Crystal  Space group  Case  Functional  Result
TiHfPb<sub>2</sub>O<sub>6</sub>  No. 25  -1% [010] uniaxial strain  SevenNet-l3i5 (machine-learned potential)  strain energy 0.723 meV atom⁻¹; axial stress under uniaxial loading (tensile positive) -1.623 GPa
CdYCsSe<sub>3</sub>  No. 63  -2% biaxial strain parallel to (010)  PET-OMAD-S (machine-learned potential)  strain energy 5.555 meV atom⁻¹; average in-plane stress (tensile positive) -1.500 GPa